{"formula": "(012) Ti4Al surface", "sg": "No. 74", "xc": "DFT-r2SCAN", "surface energy per unit area [J m-2]": 1.94}
{"formula": "AlB2-type YSi2", "xc": "r2SCAN, from the optical spectrum", "plasma frequency ω_p of the free electrons [eV]": 7.04}
{"formula": "Ca3MgTe4", "sg": "Cmmm", "xc": "r2SCAN+rVV10", "total magnetic moment per atom [μB/atom]": 0.00}
{"formula": "Zr5Ga2C3", "sg": "R-3m", "xc": "DFT-r2SCAN", "compression modulus [GPa]": 147}
{"formula": "(20-23) Ta3SiN2 surface", "sg": "No. 194", "xc": "DFT-r2SCAN", "remark": "perhaps lowered by a distortion", "surface energy per unit area [J m-2]": 1.40}
{"formula": "(001) monazite-type SrSeO4 surface", "xc": "DFT-r2SCAN", "surface energy per unit area [J m-2]": 0.42}
{"formula": "RbMg4As2P", "sg": "No. 123", "xc": "TASK", "calculated direct–fundamental bandgap difference (TASK) [eV]": 0.08}
{"formula": "TbFe6Sn6", "sg": "No. 63", "xc": "DFT-r2SCAN", "remark": "4f moments left out; the magnetic order is undecided", "maximum local magnetic moment [Bohr magnetons]": 2.73, "magnetization [T]": 0.00, "unsigned degree of spin polarisation at E_F [%]": 0.00, "FM stabilisation energy against the most favourable competing order [meV per magnetic atom]": -2}